DFT results

We ran HSE06-D3(BJ)//r²SCAN+rVV10 with a ωB97M-V cluster correction on the reaction O-Ta(OEt)4* + H2O → O-Ta(OH)(OEt)3* + EtOH (co-reactant's ligand exchange; following O-H* + Ta(OEt)5 → O-Ta(OEt)4* + EtOH; the grafted Ta is bonded to one O and one OH of the surface) on α-cristobalite SiO2(101) with 4.9 single silanols per nm² (1.63 nm² cell) (remark: not checked against measurements) and found that its initial-state adsorption energy ΔE_ads (negative if energetically favourable) is -0.80 eV, its net energy change from isolated reactants to isolated products is 0.65 eV, its energy of reaction with all products still adsorbed, relative to the isolated reactants is -0.54 eV and its ΔE for desorption of the volatile product is 1.19 eV.